Calculated properties

Task: estimate the DFT (r2SCAN) result for BAs (F-43m) (in shear on (001) along [110], other stresses relaxed).
Answer: shortest B-As distance (among the unstrained crystal's neighbours, at the highest stress) 1.96 Å and longest B-As distance (among the unstrained crystal's neighbours, at the highest stress) 2.38 Å